[rev-vdW-DF2 on r2SCAN+rVV10 geometries] GeO2 with an amorphous structure, one Ar atom, min.-energy site, 1 cell, d(center–nearest atom) = 2.97 Å in pristine glass, min. contact d(Ar···O) = 3.08 Å (remark: not checked against measurements; a learned potential made the glass): solution energy (from the free gas, negative if bound) = -0.15 eV
[RPBE on rescaled r2SCAN geometries] TaN [Fm-3m], free-standing 0.78 nm diameter [110] nanowire, Ta7N7 per period, 14 atoms in total (remark: this method missed its lab check on elements' work functions): work function = 3.95 eV